We ran MACE-MPA-0 (machine-learned potential) on Si5C3Ge2 (Cm) and found that its G_Hill is 50.02 GPa, its Hill-averaged Young's modulus is 133.2 GPa, its Poisson's ratio (Voigt–Reuss–Hill average) is 0.332 and its empirically estimated Vickers hardness is 7.553 GPa. When NiCoB (Fmmm) is calculated with SevenNet-l3i5 (machine-learned potential), the G_Hill is 95.88 GPa and the Hill-averaged Young's modulus is 254.4 GPa.